Computed values

At the GGA-PBEsol level, ordered Ge0.5Si0.5O2 in P6_3, hexagonal (at 6 GPa) shows a hole eff. mass (directional harmonic avg.) of 1.957 m₀.

At the DFT-LDA level, Co2NiSi6 in Cmcm (remark: doubtful: it includes the strain energy of another functional's geometry) shows a total-energy difference E − E(ordered I4/mmm) of -3.229 meV per atom.

At the GGA-PBE level, ordered Na0.5Li0.5NbO2 in P-3m1, trigonal shows an a-axis length of 2.948 Å, a unit-cell parameter c of 11.09 Å, a calculated density of 5.564 g cm⁻³ and a ⟨d_NN⟩ of 2.172 Å.

At the r2SCAN meta-GGA level, Sn3Ge4SeTe6 in Cm, monoclinic (under biaxial strain of -1% in the (001) plane) shows an E(ε) − E(0) of 1.005 meV per atom and a direction-averaged in-plane stress σ_ip (positive for tension) of -0.484 GPa.

At the PBE+D3(BJ) level, ordered In0.5Ga0.5Te in R3m, rhombohedral (remark: doubtful: the gap is so narrow that the bands may be crossed or inverted) shows a calculated E_g^dir of 0.087 eV.

At the GGA-PBEsol level, PbSn4Se5 in I4/mmm (+2.25% uniaxial strain along [100]) shows a V/N of 26.9 Å^3/atom.

According to optB86b-vdW, a 2D sheet of tantalum tungsten molybdenum sulfide (TaWMoS6) (remark: doubtful: it includes the strain energy of another functional's geometry) has an E_f of -0.99 eV atom⁻¹.

According to GGA-PBEsol, Li2CdZnP2 in R3m (remark: doubtful) has a static dielectric constant ε_0 of 17.0.

According to optB88-vdW, MnZnTe2 in P-3m1 (remark: not the ground state; without LO-TO splitting) has a maximum zone-center phonon frequency (no LO-TO splitting) of 160 cm^-1.

According to GLLB-SC, scandium aluminate (ScAlO3) in R32, rhombohedral (remark: doubtful) has a hole eff. mass (directional harmonic avg.) of 1.419 m₀.

According to GGA-PBE, InScAl2O6 in P21/c has a calculated density of 4.569 g cm⁻³, a ⟨d_NN⟩ of 1.851 Å, an a-axis length of 8.511 Å, a lattice constant b of 5.137 Å, a unit-cell parameter c of 5.158 Å and an angle between the a and c axes of the conventional cell of 93.28 °.

At the PBE0 level, ordered Ba0.5Ca0.5TiO3 in Fm-3m, cubic shows a calculated band gap of 4.05 eV.

At the PW91 level, ZnNiPCl in I-4m2 (at 6 GPa) shows a mean density of states in a window of roughly ±0.2 eV centred on E_F of 0.534 states/eV per atom.

At the r2SCAN meta-GGA level, CuGaCr2Se6 in R3 shows a mean density of states in a window of roughly ±0.2 eV centred on E_F of 0.347 states/eV per atom, a spin polarisation near the Fermi level of 50.80 % and a maximum atom-resolved spin moment of 2.881 μB.

According to PET-OMAD-S (machine-learned potential), Al2NP in P3m1 has an E_f of -0.70 eV atom⁻¹.

According to optB88-vdW, copper gold zinc germanide (CuAuZn2Ge2) in R3m, rhombohedral has a mean density of states in a window of roughly ±0.2 eV centred on E_F of 0.305 states/eV per atom.

At the r2SCAN meta-GGA level, zinc indium scandium oxide (Zn4InScO7) in P6_3/mmc, hexagonal (under biaxial strain of +1% in the (0001) plane) shows an a-axis length of 3.382 Å, a unit-cell parameter c of 32.96 Å, a calculated density of 5.423 g cm⁻³, a ⟨d_NN⟩ of 1.991 Å, a minimum first-shell distance around Zn of 1.957 Å and a longest Zn–X distance (X = first-shell neighbor) of 2.040 Å.

According to PBE+U, the Eu-Co-Ga compound Eu2Co15Ga2 in R-3m, rhombohedral has an a-axis length of 8.475 Å and a unit-cell parameter c of 12.26 Å.

According to PBE+D3(BJ), Al3B3N5P in P3m1, trigonal has a V/N of 11.9 Å^3/atom.

At the revPBE level, the Cu-Ni-Al compound CuNiAl3 in P3m1, trigonal shows a calculated band gap of 0.00 eV.

According to GGA-PBEsol, GeSiN2O in Cm, monoclinic (-1.5% biaxial strain in (001), no Poisson relaxation) has a calculated E_g^dir of 3.774 eV.

According to DFT-LDA, the Rb-Tl-Bi compound RbTl2Bi in Fm-3m, cubic (under biaxial strain of +0.8% in the (001) plane) has a mean density of states in a window of roughly ±0.2 eV centred on E_F of 0.219 states/eV per atom, a mean Fermi velocity ⟨v_F⟩ of 7.034 10⁵ m/s, an E(ε) − E(0) of 0.279 meV per atom and a direction-averaged in-plane stress σ_ip (positive for tension) of 0.194 GPa.

According to GGA-PBE, Ti2Si3C5 in P3m1, trigonal (-1% [0001] uniaxial strain) (remark: doubtful) has a conduction-band effective mass of 0.91 m₀.

At the PET-OMAD-S (machine-learned potential) level, molybdenum monoarsenide (MoAs) in I4_1md, tetragonal shows a V/N of 15.9 Å^3/atom.